When Ge3Si (P-4m2) (-2% biaxial strain in the (100) plane) is calculated with GGA-PBEsol, the c-axis lattice parameter is 5.497 Å, the volumetric mass density is 4.742 g cm⁻³, the average nearest-neighbor distance ⟨dNN⟩ is 2.396 Å, the smallest first-neighbour distance of silicon is 2.380 Å, the d_max from Si to its first coordination shell is 2.403 Å and the perpendicular strain ε⊥ along the (100) normal is 1.089 %.
We ran rigid-ion Morse (force field) on trigonal ScAl3O6 (scandium aluminum oxide) (No. 164) (ε_biax = -1% in the (0001) plane) and found that its strain energy per atom is 2.532 meV atom⁻¹ and its average in-plane stress (tensile positive) is -4.335 GPa.